Computed values

r²SCAN run on rhombohedral Fr2Cu3SnF12 (francium copper tin fluoride) (R-3m) finished: energy above the convex hull = 0.0 meV per atom, ρ = 5.41 g/cm3, energy of formation including the spin-orbit interaction = -2.411 eV per atom
r²SCAN run on cubic VFe4Sn intermetallic (F-43m) finished: imaginary part of the dielectric constant due to interband transitions at 3 eV = 16, imaginary part of the dielectric constant due to interband transitions at 5 eV = 7.8
r²SCAN+U run on monoclinic Ca2BiMnO6 (calcium bismuth manganese oxide) (C2/m) finished: CBM effective mass = 1.10 m0
r²SCAN run on MoSi2-type Ti2Pd (I4/mmm) finished: shear modulus of elasticity = 65.4 GPa, Young's modulus = 172 GPa, lateral contraction ratio ν = 0.31, ρ = 7.03 g/cm3, bulk modulus B = 152 GPa, A^U = 0.71
r²SCAN run on Sr3Sn4 (Cmcm) finished: atomic volume = 33.3 Å³ per atom
r²SCAN run on tetragonal ZrPd5Si (zirconium palladium silicide) (P4/mmm) finished: CIELAB lightness L* = 81, color coordinate a* = -2, CIE 1976 b* coordinate = -2, C*_ab = 3
r²SCAN run on Ag5Au12Al2 (Immm) finished: CIELAB lightness L* = 91, color coordinate a* = -1, CIE 1976 b* coordinate = 22, C*_ab = 22
r²SCAN run on WMoAl2 (P4mm) finished: distance between the nearest tungsten and molybdenum atoms = 2.66 Å, Al–Al nearest-neighbor distance = 2.72 Å
r²SCAN+rVV10 run on monoclinic Ba2SmUS6 (barium samarium uranium sulfide) (P2_1/c) (remark: 4f levels left out) finished: calculated bandgap = 1.40 eV
r²SCAN run on Zr3Se (I-4) finished: second-order elastic constant C16 = -0.4 GPa
r²SCAN run on tetragonal Y3In4Ge (yttrium indium germanide) (I4/mcm) finished: imaginary part of the dielectric constant due to interband transitions at 0.5 eV = 97, imaginary part of the dielectric constant due to interband transitions at 0.75 eV = 70, imaginary part of the dielectric constant due to interband transitions at 1 eV = 40, imaginary part of the dielectric constant due to interband transitions at 1.25 eV = 31, imaginary part of the dielectric constant due to interband transitions at 1.5 eV = 23, imaginary part of the dielectric constant due to interband transitions at 2 eV = 18
r²SCAN run on Ti5B2As (I4/mcm) finished: atomic volume = 13.4 Å³ per atom